DFT results

When ordered Hf0.5Zr0.5Ga [I41md, No. 109] is calculated with PBEsol, the energy relative to the I-4m2 ordering is -0.053 meV per atom.
We ran PBEsol on ordered Mg0.2Cd0.4Hg0.4Se [C2221, No. 20] (remark: doubtful: it relaxed to a cell whose proportions differ from the given one's by over 8%) and found that its energy relative to the I-4m2 ordering is 2.309 meV per atom.
When ordered Cs0.5Rb0.5AgBr3 [P4/mmm, No. 123] (P4/mmm atomic arrangement with 33% mixed pairs) is calculated with TM (remark: doubtful: it includes the strain energy of another functional's geometry), the energy relative to the I-4m2 ordering is -1.095 meV per atom.
When SrTiNiAs2 [F222] is calculated with PBEsol, the energy relative to the I-4m2 ordering is 61.15 meV per atom.
We ran HSE12 on In2Ga2BAs5 [C2, No. 5] (remark: doubtful: it includes the strain energy of another functional's geometry) and found that its energy relative to the I-4m2 ordering is -1.189 meV per atom.
When LaPdPtGe2 (lanthanum palladium platinum germanide) [C2, No. 5] is calculated with optB88-vdW (remark: doubtful: it includes the strain energy of another functional's geometry), the energy relative to the I-4m2 ordering is -2.424 meV per atom.
We ran HSE06 on SrMnNiGe2 (strontium manganese nickel germanide) [F222, No. 22] (ordered F222 structure) (remark: doubtful: it includes the strain energy of another functional's geometry) and found that its energy relative to the I-4m2 ordering is -16.94 meV per atom.
We ran HSE06 on Au3AgIn3Sb2 (gold silver indium antimonide) [C222, No. 21] (remark: doubtful: it includes the strain energy of another functional's geometry) and found that its energy relative to the I-4m2 ordering is 2.376 meV per atom.
When SrFeRhAs2 (strontium iron rhodium arsenide) [C2, No. 5] is calculated with vdW-DF-cx (remark: doubtful: it includes the strain energy of another functional's geometry), the energy relative to the I-4m2 ordering is -28.71 meV per atom.
We ran optPBE-vdW on CaIrCoSi2 [C2] (remark: doubtful: it includes the strain energy of another functional's geometry) and found that its energy relative to the I-4m2 ordering is 1.621 meV per atom.
We ran GAM on CrHfCN [Fdd2, No. 43] (remark: doubtful: it includes the strain energy of another functional's geometry) and found that its energy relative to the I-4m2 ordering is -11.92 meV per atom.
We ran vdW-DF2 on CaFeNiSi2 (calcium iron nickel silicide) [F222, No. 22] (remark: doubtful: it includes the strain energy of another functional's geometry) and found that its energy relative to the I-4m2 ordering is -5.962 meV per atom.
We ran PBEsol+D3(BJ) on ordered Mg0.2Cd0.4Zn0.4O [C2221, No. 20] (remark: doubtful: it includes the strain energy of another functional's geometry) and found that its energy relative to the I-4m2 ordering is -3.342 meV per atom.
We ran BLYP on ordered In0.2Ga0.4Al0.4P [C222, No. 21] (remark: doubtful: it includes the strain energy of another functional's geometry) and found that its energy relative to the I-4m2 ordering is -3.628 meV per atom.
We ran SG4 on the Sr-Au-Zn-Sn compound SrAu2ZnSn [C2, No. 5] (remark: doubtful: it includes the strain energy of another functional's geometry) and found that its energy relative to the I-4m2 ordering is 8.059 meV per atom.
We ran SCAN+rVV10 on SrMgZnSi2 (strontium magnesium zinc silicide) [P4/nmm, No. 129] (remark: doubtful: it includes the strain energy of another functional's geometry) and found that its energy relative to the I-4m2 ordering is -12.26 meV per atom.